DFT results

formula, symmetry, case, functional, remark, energy of substitution [eV]
Ba2LaTaO6, R-3, "Pt substituting for Ta, 1 in 4", N12, doubtful: it includes the strain energy of another functional's geometry, 9.14
LiInSi2O6 pyroxene, -, "point defect Zn_In, 1 out of 4", r²SCAN, -, 2.88
chalcopyrite MgSiP2, -, "point defect Y_Mg, 1 out of 10", HSE, doubtful: it includes the strain energy of another functional's geometry, 0.38
Ni3In, Pm-3m, "point defect Ca_Ni, 1 out of 24", PET-OMat-S (machine-learned potential), -, 0.73
CrNbCN, R3m, "point defect Mo_Nb, 1 out of 7", MACE-MPA-0 (machine-learned potential), -, 1.03
La2Cu2O5, Pbam, "point defect Lu_La, 1 out of 8", HSE, -, 0.28
Y2Pd6P3, P31m, "point defect Ta_Y, 1 out of 6", TM, doubtful: it includes the strain energy of another functional's geometry, 3.59
SrCa5Mg4, P4/mmm, "point defect Hf_Ca (site 2 of 3), 1 out of 20", HSE, doubtful: it includes the strain energy of another functional's geometry, 1.91
orthorhombic perovskite LaGaO3, -, "point defect C_O (site 1 of 2), 1 out of 24", SevenNet-0 (machine-learned potential), -, 7.46
RuAl2, Fddd, "In substituting for Ru, 1 in 8", HSE, doubtful: it includes the strain energy of another functional's geometry, 5.87
GeS2, I-42d, "point defect Si_Ge, 1 out of 16", LDA, doubtful: it includes the strain energy of another functional's geometry, -1.07
chalcopyrite CdSnAs2, -, "point defect P_As, 1 out of 20", SevenNet-0 (machine-learned potential), -, 0.05
PdCuGaO4, Imma, "point defect Co_Pd, 1 out of 4", r²SCAN, -, -2.02
La2Au4Ga3Al, C222, "point defect Zn_Au (site 2 of 3), 1 out of 12", GGA-PBEsol, -, 0.35
MgBi2O6, P4_2/mnm, "point defect Zr_Bi, 1 out of 8", vdW-DF2, doubtful: it includes the strain energy of another functional's geometry, -8.10
Ga8P5As3, P3m1, "point defect Al_Ga (site 2 of 8), 1 out of 24", r²SCAN, -, -0.44
In2GaAs3, R3, "point defect Fe_Ga (site 1 of 2), 1 out of 4", GGA-PBEsol, -, 1.85
Rh3Zn, R-3m, "point defect Au_Zn (site 2 of 2), 1 out of 9", HSE, doubtful: it includes the strain energy of another functional's geometry, 1.81
TaAlB, C2/c, "point defect Ga_B, 1 out of 10", r²SCAN, -, 2.82
CaRhSi, P4/nmm, "point defect In_Si, 1 out of 8", HSE, -, 0.93
MgCd3Se4, P-43m, "point defect As_Se, 1 out of 16", GGA-PBEsol, -, 2.30
MgYAg6, C2/m, "point defect Hf_Y, 1 out of 4", GGA-PBEsol, -, 0.80
ZrTe3, P21/m, "P substituting for Te (site 3 of 3), 1 in 24", LDA, -, 1.61
Mn, I-43m, "Cu substituting for Mn (site 1 of 4), 1 in 29", MACE-MPA-0 (machine-learned potential), -, 0.60
Co2Sn13, P-1, "point defect Pb_Sn (site 1 of 7), 1 out of 26", r²SCAN, -, 0.17
Sr8RhAu2, C2/m, "point defect Pt_Au, 1 out of 6", HSE, -, -0.46
Pt2NiAl3, P-4m2, "point defect Ga_Pt, 1 out of 8", BEEF-vdW, doubtful: it includes the strain energy of another functional's geometry, 1.86
Pd2Si, P31m, "point defect Sc_Pd (4-fold site), 1 out of 18", r²SCAN-L, doubtful: it includes the strain energy of another functional's geometry, 0.57
KNa2SbCl6, R3, "point defect Rb_Na (site 1 of 2), 1 out of 8", HSE, -, -0.09
AlTaC2, P3m1, "Si substituting for Al, 1 in 9", OFR2, doubtful: it includes the strain energy of another functional's geometry, 0.51
Sc6Al2N, Fm-3m, "point defect Pb_Al, 1 out of 8", PET-OMAD-S (machine-learned potential), -, -0.34
Y4Rh3Pd, P4/mmm, "point defect Pt_Rh (site 3 of 3), 1 out of 12", MACE-MPA-0 (machine-learned potential), -, -0.73